- α-cristobalite SiO2(101) slab with single (Q3) silanols at a coverage of 4.9 nm⁻², Cl atom (in Cl3Hf; bonded to Hf; accepting an H bond from O; one of 3 alike) of the adsorbed product of the step O-H* + HfCl4 → O-HfCl3* + HCl, adsorbed at a surface density of 0.61 × 10¹⁴ per cm²: HSE06 ΔSCF on r2SCAN+rVV10 geometries (remark: not checked against measurements; the product may have lower forms) core-level Cl 2p3/2 binding-energy shift (relative to Cl bonded to Hf in gaseous HfCl4) -1.28 eV